{"formula": "Ag2 Se2 Sr1", "sg": "No. 139", "xc": "HSE06", "theoretical band gap [eV]": 1.23}
{"formula": "tetragonal YNbO4", "sg": "No. 88", "case": "(001) biaxial strain, ε = +1.6%", "xc": "PBEsol", "E(ε) − E(0) [meV atom⁻¹]": 6.304, "average in-plane stress (tensile positive) [GPa]": 5.031}
{"formula": "Al6 As1 P3 Sb2", "sg": "No. 156", "xc": "PET-OMAD-S (machine-learned potential)", "Voigt–Reuss–Hill shear modulus [GPa]": 32.45, "E_Hill [GPa]": 83.74, "c11 [GPa]": 111.4, "c12 [GPa]": 45.14, "c13 [GPa]": 38.54, "c33 [GPa]": 132.6}
{"formula": "Ag1 Al1 Cd1 Te3", "sg": "No. 8", "xc": "HSE06", "theoretical lowest direct bandgap [eV]": 1.306}
{"formula": "O2 Si1", "sg": "No. 72", "case": "under uniaxial strain of -1.2% in the [100] direction", "xc": "non-SCC DFTB (tight binding)", "E(ε) − E(0) [meV atom⁻¹]": 0.277, "uniaxial stress σ (positive in tension) [GPa]": -0.573}
{"formula": "Ni2 Ru1 W1", "sg": "No. 119", "xc": "PET-OMat-S (machine-learned potential)", "c44 [GPa]": 126.6, "Poisson's ratio (Voigt–Reuss–Hill average)": 0.321, "vL (polycrystal) [km/s]": 5.417, "transverse elastic wave velocity in the polycrystal [km/s]": 2.784, "θD^el [K]": 396.3}
{"formula": "AcScTeO6", "sg": "P312", "case": "+1% uniaxial strain along [0001]", "xc": "PBEsol+D3(BJ)", "volume [A^3/atom]": 14.4}
{"formula": "ordered Ta0.5Nb0.5V5", "sg": "No. 12", "xc": "mBEEF", "density of states N(E) averaged over approximately EF ± 0.4 eV [states/eV per atom]": 1.586}
{"formula": "Ag2 Ba1 Mg1 Si1", "sg": "No. 119", "case": "lattice parameters set to BaMgAg2Al values", "xc": "HSE06", "density of states N(E) averaged over approximately EF ± 0.2 eV [states/eV per atom]": 0.369}
{"formula": "Mg1 Mo1 Ru2", "sg": "No. 123", "xc": "PET-OMat-S (machine-learned potential)", "bulk modulus B0 [GPa]": 166}
{"formula": "As1 Na3 S4", "sg": "No. 31", "case": "lattice parameters set to Ag3AsS4 values", "xc": "HSE06", "theoretical band gap [eV]": 3.03}
{"formula": "Al1 Ni2 V1", "sg": "No. 225", "xc": "AM05", "density of states N(E) averaged over approximately EF ± 0.2 eV [states/eV per atom]": 0.973, "average vF [10⁵ m/s]": 2.277}